Simulation summary

According to r²SCAN+U, MgV3O8 in P21/c, no. 14 (remark: the magnetic order is undecided) has a magnetic moment per atom of 0.1 μB/atom.

At the r²SCAN+U level, Na3CrF4 in Pm-3m, no. 221 shows a magnetic moment per atom of 0.6 μB/atom.

According to HSE06 hybrid DFT, LiCa3OsO6 in R-3c has a magnetic moment per atom of 0.0 μB/atom.

According to r²SCAN+rVV10, BeGa2Te2 in P-4m2, no. 115 has a magnetic moment per atom of 0.0 μB/atom.